Relaxed structures from a DFT study of these cases:
- a layer of atomic H on the Ni-terminated δ-Ni2Si(100) surface; axes b < a < c, 9.6 H atoms/nm²
- subsurface interstitial H under the Ni-terminated δ-Ni2Si(100) surface; axes b < a < c
- inward diffusion of H at the Ni-terminated δ-Ni2Si(100) surface; axes b < a < c
- outward diffusion of H at the Ni-terminated δ-Ni2Si(100) surface; axes b < a < c
- the transition state for diffusion of H into the Ni-terminated δ-Ni2Si(100) surface; axes b < a < c

They can include metastable forms, forms that only their symmetry keeps from distorting, and reference structures, such as a clean host or a free molecule. Many lattices were held, and may come from another functional. Learned potentials proposed many of the starting structures, and made any amorphous part.

A slab (5 H, 40 Ni and 20 Si atoms), relaxed in rev-vdW-DF2 with the first 24 atoms held:
65
Lattice="7.9554 0 0 -3.4654 6.5672 0 0 0 25.6" pbc="T T F"
Ni 0.833 1.489 5.5
Ni -0.9 4.773 5.5
Ni 3.056 2.662 6.145
Ni 1.323 5.945 6.145
Si 6.811 0.446 6.372
Si 5.078 3.729 6.372
Si 2.833 0.446 6.732
Si 1.101 3.729 6.732
Ni -0.922 2.662 6.958
Ni -2.655 5.945 6.958
Ni 4.811 1.489 7.603
Ni 3.078 4.773 7.603
Ni 1.412 1.794 8.006
Ni -0.321 5.078 8.006
Ni 7.145 0.622 8.652
Ni 5.412 3.905 8.652
Si 3.39 2.838 8.878
Si 1.657 6.122 8.878
Si -0.588 2.838 9.238
Si -2.321 6.122 9.238
Ni 3.167 0.622 9.464
Ni 1.434 3.905 9.464
Ni 5.39 1.794 10.109
Ni 3.657 5.078 10.109
Ni 0.825 1.485 10.539
Ni -0.907 4.768 10.538
Ni 3.048 2.659 11.149
Ni 1.316 5.941 11.145
Si 6.817 0.449 11.374
Si 5.084 3.732 11.376
Si 2.82 0.438 11.746
Si 1.087 3.723 11.748
Ni -0.918 2.665 12.014
Ni -2.647 5.949 12.013
Ni 4.803 1.481 12.57
Ni 3.081 4.78 12.565
Ni 1.384 1.782 13.056
Ni -0.344 5.061 13.056
Ni 7.149 0.628 13.645
Ni 5.42 3.904 13.649
Si 3.378 2.847 13.791
Si 1.657 6.109 13.81
Si -0.589 2.836 14.33
Si -2.356 6.103 14.324
Ni 3.127 0.599 14.455
Ni 1.415 3.895 14.469
Ni 5.386 1.785 14.98
Ni 3.623 5.061 15.008
Ni 0.814 1.457 15.656
Ni -0.936 4.771 15.653
H 4.101 1.2 15.876
Ni 3.01 2.636 16.012
Ni 1.268 5.917 16.028
Si 6.723 0.387 16.586
Si 4.987 3.694 16.584
Si 1.042 3.695 16.82
Si 2.692 0.363 16.911
Ni -1.007 2.613 16.943
Ni -2.774 5.885 17.002
Ni 4.791 1.481 17.417
Ni 3.029 4.74 17.394
H 3.546 0.846 18.288
H 6.043 2.12 18.275
H 1.837 4.118 18.297
H 4.247 5.39 18.305

A slab (5 H, 40 Ni and 20 Si atoms), relaxed in rev-vdW-DF2 with the first 24 atoms held:
65
Lattice="7.9554 0 0 -3.4654 6.5672 0 0 0 25.6" pbc="T T F"
Ni 0.833 1.489 5.5
Ni -0.9 4.773 5.5
Ni 3.056 2.662 6.145
Ni 1.323 5.945 6.145
Si 6.811 0.446 6.372
Si 5.078 3.729 6.372
Si 2.833 0.446 6.732
Si 1.101 3.729 6.732
Ni -0.922 2.662 6.958
Ni -2.655 5.945 6.958
Ni 4.811 1.489 7.603
Ni 3.078 4.773 7.603
Ni 1.412 1.794 8.006
Ni -0.321 5.078 8.006
Ni 7.145 0.622 8.652
Ni 5.412 3.905 8.652
Si 3.39 2.838 8.878
Si 1.657 6.122 8.878
Si -0.588 2.838 9.238
Si -2.321 6.122 9.238
Ni 3.167 0.622 9.464
Ni 1.434 3.905 9.464
Ni 5.39 1.794 10.109
Ni 3.657 5.078 10.109
Ni 0.826 1.486 10.547
Ni -0.9 4.768 10.546
Ni 1.321 5.942 11.146
Ni 3.053 2.657 11.151
Si 5.085 3.744 11.346
Si 6.824 0.442 11.368
Si 2.8 0.426 11.734
Si 1.1 3.727 11.744
Ni -0.907 2.667 12.029
Ni -2.649 5.944 12.026
Ni 4.77 1.453 12.559
Ni 3.087 4.775 12.581
Ni 1.402 1.802 13.068
Ni -0.314 5.066 13.07
H 5.913 2.231 13.465
Ni 5.444 3.914 13.646
Ni 7.184 0.639 13.66
Si 3.383 2.848 13.842
Si 1.677 6.116 13.849
Si -2.306 6.124 14.33
Si -0.493 2.876 14.438
Ni 3.169 0.619 14.489
Ni 1.475 3.927 14.501
Ni 5.391 1.784 15.019
Ni 3.685 5.081 15.021
Ni 0.886 1.473 15.663
Ni -0.882 4.811 15.657
Ni 3.065 2.66 16.05
Ni 1.326 5.945 16.054
Si 6.773 0.409 16.597
Si 5.033 3.709 16.604
Si 2.846 0.449 16.859
Ni -0.945 2.642 16.924
Si 1.113 3.729 16.856
Ni -2.68 5.927 16.998
Ni 4.849 1.501 17.406
Ni 3.105 4.783 17.42
H 3.657 0.878 18.321
H 6.072 2.193 18.267
H 1.915 4.155 18.332
H 4.344 5.416 18.312

A slab (5 H, 40 Ni and 20 Si atoms), relaxed in rev-vdW-DF2 with the first 24 atoms held:
65
Lattice="7.9554 0 0 -3.4654 6.5672 0 0 0 25.6" pbc="T T F"
Ni 0.833 1.489 5.5
Ni -0.9 4.773 5.5
Ni 3.056 2.662 6.145
Ni 1.323 5.945 6.145
Si 6.811 0.446 6.372
Si 5.078 3.729 6.372
Si 2.833 0.446 6.732
Si 1.101 3.729 6.732
Ni -0.922 2.662 6.958
Ni -2.655 5.945 6.958
Ni 4.811 1.489 7.603
Ni 3.078 4.773 7.603
Ni 1.412 1.794 8.006
Ni -0.321 5.078 8.006
Ni 7.145 0.622 8.652
Ni 5.412 3.905 8.652
Si 3.39 2.838 8.878
Si 1.657 6.122 8.878
Si -0.588 2.838 9.238
Si -2.321 6.122 9.238
Ni 3.167 0.622 9.464
Ni 1.434 3.905 9.464
Ni 5.39 1.794 10.109
Ni 3.657 5.078 10.109
Ni 0.816 1.481 10.54
Ni -0.907 4.768 10.544
Ni 1.317 5.944 11.139
Ni 3.039 2.653 11.153
Si 6.818 0.45 11.388
Si 5.081 3.73 11.361
Si 2.818 0.43 11.743
Si 1.078 3.727 11.745
Ni -0.922 2.671 12.031
Ni -2.649 5.941 12.026
Ni 4.817 1.47 12.571
Ni 3.064 4.787 12.57
Ni 1.353 1.763 13.04
Ni -0.336 5.074 13.073
Ni 5.406 3.903 13.633
Ni 7.167 0.633 13.666
Si 3.312 2.795 13.694
Si 1.67 6.129 13.85
Si -2.319 6.112 14.349
Si -0.601 2.844 14.36
Ni 3.159 0.623 14.473
Ni 1.427 3.898 14.47
Ni 5.397 1.777 15.015
Ni 3.651 5.094 15.014
H 4.494 3.491 15.077
Ni 0.913 1.53 15.646
Ni -0.894 4.781 15.673
Ni 3.152 2.715 15.986
Ni 1.304 5.935 16.049
Si 6.759 0.418 16.521
Si 2.844 0.484 16.828
Si 1.136 3.718 16.827
Ni -0.921 2.62 16.958
Si 5.077 3.729 16.959
Ni -2.69 5.972 16.969
Ni 4.851 1.484 17.422
Ni 3.095 4.81 17.424
H 3.626 0.886 18.314
H 6.138 2.032 18.29
H 1.91 4.136 18.313
H 4.269 5.571 18.293
